{"formula": "(101) face of α-cristobalite (SiO2) bearing 4.9 single silanol groups per square nanometre", "case": "ordered monolayer of the aminosilane C10H12F5NSi (O-H* + R-SiMe2(NMe2) → O-SiMe2R* + HNMe2, R = pentafluorophenyl), 2.45 molecules/nm², 2 per cell", "xc": "rev-vdW-DF2", "mean number of bonds to the surface [per molecule]": 1, "mean bond length from the molecule's Si to the surface's O [Å]": 1.67}
{"formula": "(0001) face of bare ruthenium", "case": "ordered monolayer of the thiol C12H10S (R-SH → RS* + ½ H2, R = biphenyl-4-yl), 3.17 molecules/nm², 1 per cell", "xc": "rev-vdW-DF2", "mean number of bonds to the surface [per molecule]": 3, "mean bond length from the molecule's S to the surface's Ru [Å]": 2.55}
{"formula": "surface-hydroxylated alpha-Al2O3(0001) with bridged OH groups at an areal density of 15.3 nm⁻²", "case": "ordered monolayer of the aminosilane C6H17NSi (O-H* + R-SiMe2(NMe2) → O-SiMe2R* + HNMe2, R = ethyl), 3.41 molecules/nm², 2 per cell", "xc": "rev-vdW-DF2", "mean number of bonds to the surface [per molecule]": 1, "mean bond length from the molecule's Si to the surface's O [Å]": 1.67}
{"formula": "adsorbate-free monoclinic HfO2(001) surface", "case": "ordered monolayer of the phosphonic acid C6H7O3P (R-PO(OH)2 → RPO3H* + H*, R = phenyl, H* on a surface anion), 3.79 molecules/nm², 2 per cell", "xc": "rev-vdW-DF2", "remark": "includes a rearrangement of the surface", "mean number of bonds to the surface [per molecule]": 3, "mean bond length from the molecule's O to the surface's Hf [Å]": 2.29}
{"formula": "(100) face of bare copper", "case": "ordered monolayer of the phosphonic acid C2H7O3P (R-PO(OH)2 → RPO3H* + ½ H2, R = ethyl), 5.26 molecules/nm², 2 per cell", "xc": "rev-vdW-DF2", "remark": "a proton has passed between the heads, so the equation gives their average form", "mean number of bonds to the surface [per molecule]": 2.5, "mean bond length from the molecule's O to the surface's Cu [Å]": 2.03}
{"formula": "bare TiN(100)", "case": "ordered monolayer of the carboxylic acid C3H6O2 (R-COOH → RCOO* + ½ H2, R = ethyl), 4.48 molecules per nm², 2 per cell", "xc": "rev-vdW-DF2", "mean number of bonds to the surface [per molecule]": 2, "mean bond length from the molecule's O to the surface's Ti [Å]": 2.07}
{"formula": "(111) face of bare platinum", "case": "ordered monolayer of the thiol C12H10S (R-SH → RS* + ½ H2, R = biphenyl-4-yl), 4.28 molecules/nm², 2 per cell", "xc": "rev-vdW-DF2", "mean number of bonds to the surface [per molecule]": 3, "mean bond length from the molecule's S to the surface's Pt [Å]": 2.50}
{"formula": "(110) face of bare tungsten", "case": "ordered monolayer of the thiol C12H10S (R-SH → RS* + ½ H2, R = biphenyl-4-yl), 4.72 molecules/nm², 2 per cell", "xc": "rev-vdW-DF2", "mean number of bonds to the surface [per molecule]": 3, "mean bond length from the molecule's S to the surface's W [Å]": 2.45}
{"formula": "(0001) face of bare cobalt", "case": "ordered monolayer of the phosphonic acid C6H7O3P (R-PO(OH)2 → RPO3* + H2, R = phenyl), 4.76 molecules/nm², 2 per cell", "xc": "rev-vdW-DF2", "mean number of bonds to the surface [per molecule]": 6, "mean bond length from the molecule's O to the surface's Co [Å]": 2.10}
{"formula": "pristine anatase TiO2(101)", "case": "ordered monolayer of the carboxylic acid C7H6O2 (R-COOH → RCOO* + H*, R = phenyl, H* on a surface anion), 2.58 molecules/nm², 1 per cell", "xc": "rev-vdW-DF2", "mean number of bonds to the surface [per molecule]": 2, "mean bond length from the molecule's O to the surface's Ti [Å]": 2.08}
{"formula": "adsorbate-free monoclinic ZrO2(-111) surface", "case": "ordered monolayer of the carboxylic acid C3H6O2 (R-COOH → RCOO* + H*, R = ethyl, H* on a surface anion), 2.25 molecules/nm², 1 per cell", "xc": "rev-vdW-DF2", "mean number of bonds to the surface [per molecule]": 2, "mean bond length from the molecule's O to the surface's Zr [Å]": 2.23}
{"formula": "bare Cu2O(111) surface", "case": "ordered monolayer of the phosphonic acid C7H9O3P (R-PO(OH)2 → RPO3H* + H*, R = benzyl, H* on a surface anion), 4.84 molecules/nm², 3 per cell", "xc": "rev-vdW-DF2", "remark": "a non-stoichiometric surface may be more stable; not every molecule is bonded to the surface; protons moved, so the layer isn't quite the equation's product; includes a rearrangement of the surface", "mean number of bonds to the surface [per molecule]": 0.67, "mean bond length from the molecule's O to the surface's Cu [Å]": 1.88}